We ran r²SCAN on cubic Ni6Mg2N [Fm-3m] and found that its reflectivity for light of wavelength 450 nm is 46 %, its reflectivity for light of wavelength 550 nm is 41 %, its reflectivity for light of wavelength 633 nm is 49 % and its reflectivity for light of wavelength 650 nm is 51 %.
We ran r²SCAN on monoclinic IrLa4Ge [P21/m] and found that its distance between the nearest lanthanum and iridium atoms is 2.84 Å and its distance between the nearest lanthanum and germanium atoms is 3.14 Å.
We ran r²SCAN on orthorhombic Pd2LaSrGe4 [Amm2] and found that its electric field gradient Vzz at Sr is 2.08 ×10²¹ V/m², its EFG asymmetry (Sr) is 0.43, its magnitude of CQ(Sr) is 15.3 MHz, its max. NQR freq. (Sr) is 2.52 MHz, its electric field gradient Vzz at La is 4.53 ×10²¹ V/m² and its EFG asymmetry (La) is 0.76.
We ran r²SCAN on hexagonal V5P3 [P63/mcm] and found that its N_3d(EF) of V in states/(eV·V atom) is 1.13 and its N_3p(EF) of P in states/(eV·P atom) is 0.078.